Simulation summary

We ran MACE-MPA-0 (machine-learned potential) on the (100) surface of Ca4P2O (I4/mmm) (6.7 Å film) and found that its surface energy is 0.82 J/m^2.

We ran r²SCAN on the (100) surface of NaMnP (P4/nmm) (5.6 Å film) (remark: doubtful: it includes the strain energy of another functional's geometry) and found that its surface energy is 0.83 J/m^2.

We ran MS2 on the CaBGeP (100) surface (P4/nmm) (10.0 Å film) (remark: doubtful: it includes the strain energy of another functional's geometry) and found that its surface energy is 0.70 J/m^2.

When the (111) surface of L12 AuCu3 (Pm-3m) (8.6 Å film) is calculated with rSCAN (remark: doubtful: it includes the strain energy of another functional's geometry), the surface energy is 1.28 J/m^2.

When the Na (0001) surface (P63/mmc) (9.3 Å film) is calculated with GGA-PBEsol, the surface energy is 0.23 J/m^2. Measurements on Na (bcc, Im-3m) find a mean surface energy of 0.273 J/m² (polycrystal, ultrasonic measurement).

When the Mg3STe2 (11-20) surface (P3m1) (6.5 Å film) is calculated with GGA-PBEsol, the surface energy is 0.39 J/m^2.

When the Cd4S3Te (11-20) surface (R-3m) (9.7 Å film) is calculated with MACE-MPA-0 (machine-learned potential), the surface energy is 0.38 J/m^2.

When the AlNiZr (10-10) surface (P-62m) (11.8 Å film) is calculated with GGA-PBEsol, the surface energy is 2.32 J/m^2.

When the beta-AlGaO3 (100) surface (C2/m) (11.8 Å film) is calculated with MACE-MPA-0 (machine-learned potential), the surface energy is 0.63 J/m^2.

We ran GGA-PBEsol on the Cd3Pd (111) surface (Pm-3m) (7.2 Å film) and found that its surface energy is 0.77 J/m^2.

We ran GGA-PBEsol on the Cd2SSe (100) surface (P4/nmm) (10.0 Å film) and found that its surface energy is 0.63 J/m^2.

When the tetragonal VLaO4 (100) surface (11.3 Å film) is calculated with PET-MAD-S 1.6+D3(BJ) (machine-learned potential), the surface energy is 0.66 J/m^2.